Computed values

At the DFT-HSE06 level, SnTiS₂Te₂ [Imm2] shows a near-Fermi-level density of states (DOS, window half-width ≈ 0.4 eV) of 0.151 states/eV per atom. According to DFT-HSE06, the (112̄0) Ta₃TiC₄ surface [R3̄m] (6.2-Å-thick slab) has a workfunction of 4.18 eV.